Computed values

Calculations on a (411)-oriented surface of Li$_4$Nd$_3$Ge$_4$ (Immm, orthorhombic) with r²SCAN yield an electron work function of 3.51 eV.
Calculations on bixbyite diindium trioxide with r2SCANh yield a high-frequency dielectric constant ε$_∞$ of 4.06, a lowest zone-centre optical mode frequency of 100 cm^-1 and a top of the phonon spectrum at Γ with the LO–TO correction applied of 633 cm^-1. Experimentally, it has an electronic permittivity of 4.6 (bixbyite).
With r²SCAN, we obtain for Mg2HfB6 (Cmmm) an intraband plasma energy at the r2SCAN level of 5.00 eV, a 300 K resistivity of 8-nm-wide square nanowires calculated with the r²SCAN functional of 19.4 μΩ cm, a phonon-limited resistivity at 77 K from the Ziman formula (r2SCAN) of 0.54 μΩ cm, a τ$_{Drude}$ (300 K, r2SCAN) of 20.9 fs, a relative temperature coefficient of the electron-phonon resistivity, d(ln ρ)/dT, at 300 K of 0.562 % per K and a resistivity anisotropy ρ$_{max}$/ρ$_{min}$ (r2SCAN) of 1.87.
Calculations on a (130)-oriented surface of LiThSb$_2$ (Pbcm, orthorhombic) with r2SCAN+rVV10 yield an electron work function of 4.00 eV.
Calculations on Ir$_4$Si$_3$As (Pm, monoclinic) with r²SCAN yield a V/N of 14.7 Å³/atom.
Calculations on RaPb (Cmcm, orthorhombic) with r²SCAN yield a ρ of 7.97 g/cc, an E$_{hull}$ (compound itself excluded from the hull) of -51 meV/atom, an E$_{coh}$ of 2.81 eV per atom and an electronic DOS g(E$_F$) of 0.29 per eV per atom.
With r2SCAN+rVV10, we obtain for AgAuSiSe$_3$ (P2$_1$/c, monoclinic) a max. principal κ$_L$ (300 K, BTE, r2SCAN) of 0.66 W/(m·K).
Calculations on Mg$_2$ZrH$_6$ (P$\bar{3}$m1, trigonal) (NSP calculation) with r²SCAN yield a ρ of 3.03 g/cc, an E$_{coh}$ of 2.92 eV per atom and an electronic DOS g(E$_F$) of 0.085 per eV per atom.
With Boltzmann equation in r2SCAN, we obtain for phenakite (beryllium orthosilicate) (temperature: 300) an average κ$_L$ at 300 K (BTE, r2SCAN) of 60.80 W/(m·K), a lattice thermal conductivity along the least conductive direction at 300 K (r2SCAN) of 50.8 W/(m·K), a ratio of maximum to minimum directional lattice thermal conductivity at 300 K from the Boltzmann transport equation with the r2SCAN functional of 1.59, a mean ratio of phonon line width to phonon frequency at 300 K (DFT-BTE, r2SCAN) of 0.31 % and a fraction of the phonon thermal conductivity carried by interband tunneling at 300 K (r2SCAN BTE) of 1.44 %.
With r²SCAN, we obtain for Ni6Be5Zn3 (P4/mmm) a ρ of 7.15 g/cc, an E$_{hull}$ (compound itself excluded from the hull) of 24 meV/atom, an E$_{coh}$ of 4.02 eV per atom and an electronic DOS g(E$_F$) of 0.35 per eV per atom.
Calculations on RaCu$_2$O$_4$ (P4/mnc, tetragonal) with r2SCAN+U yield a lattice thermal conductivity along the a axis at 300 K from the Boltzmann transport equation with r2SCAN+U of 3.17 W/(m·K), a κ$_{lat}$,b (300 K, BTE, r²SCAN+U) of 3.17 W/(m·K), a κ$_{ph}$ ∥ c (300 K, BTE, r2SCAN with Hubbard U) of 34.24 W/(m·K), a lattice thermal conductivity along the most conductive direction at 300 K (BTE, r2SCAN+U) of 34.24 W/(m·K), a MFP above which phonons contribute half of κ$_L$ at 300 K from the Boltzmann transport equation with r²SCAN+U of 28.1 nm and an average lattice thermal conductivity of the isotopically pure crystal at 300 K (BTE, r2SCAN+U) of 13.89 W/(m·K).
Calculations on a (112)-oriented surface of ordered Sn$_{0.75}$Ge$_{0.25}$ (P$\bar{4}$m2, tetragonal) with r²SCAN yield an electron work function of 4.50 eV.